crystal; symmetry; method; enthalpy of formation [eV per atom]; measured
LiCa4YMg2S8; C2/m, No. 12; r2SCAN; -2.15; -
Ca2VO4Cl; Pbcm, No. 57; r2SCAN; -3.08; -
Ag11Mo(PO4)4; I-4, No. 82; r2SCAN; -1.20; -
Sm6Ni16Si7; Fm-3m; r2SCAN; -0.59; -
TaWCoNiB2; Pmn21; r2SCAN; -0.52; -
Co15Ge2Si3; Immm; r2SCAN; -0.15; -
LiBa24Sb6I29; Cm, No. 8; HSEsol; -1.78; -
LaAl4; Imma, No. 74; r2SCAN; -0.34; LaAl4 (β'): formation enthalpy = -176 kJ/mol